{"formula": "In3WO6", "sg": "Cm", "xc": "r2SCAN", "net magnetic moment [μB/atom]": 0.00}